We ran r²SCAN on Li on Al's site next to Si on Al's site in wurtzite AlN in P63mc (charge -1) (remark: such values missed their lab check, which had only other elements) and found that its ΔE_B(Al 2p) w.r.t. perfect bulk (initial-state approx., 1 atom, 4.6 Å from defect center) is -0.83 eV.